DFT results

crystal & space group & case & theory & shortest interatomic distance from F in the bulk crystal (charge state +1) [Å] & Löwdin charge of F in the bulk, charge state +1 [e] \\
\hline
SiC & F$\bar{4}$3m & interstitial F at the perfect screw dislocation, Burgers vector 1/2⟨110⟩, line along ⟨110⟩, core structure: glide set, reconstructed with a double period, one defect per 12.3 Å of line & DFT-r2SCAN & 1.52 & -0.26 \\